cubic ordered In0.75Al0.25As (P-43m, cubic), substitutional cobalt on the indium site, ordered alloy by r²SCAN+rVV10 => d_min(Co–As), q = -1 2.39 Å, displacement of Co from the lattice site in charge state -1 0.00 Å